Computed values

| Compound | Space group | System | Theory | Result | measured |
|---|---|---|---|---|---|
| Al2O3 | #148 | Ge_Al (site 2 of 3), 6.25% Ge-doped | TPSS | calculated widest gap near the Fermi level 3.239 eV; calculated gap between filled and empty levels 0.317 eV | undoped Al2O3 (phase not stated): band gap 8.7 eV (approximate value) |
| (100) PtPdGeSi surface | #31 | film thickness 7.2 Å | PBEsol | density of states within about 0.2 eV of the Fermi level 0.435 states/eV per atom | - |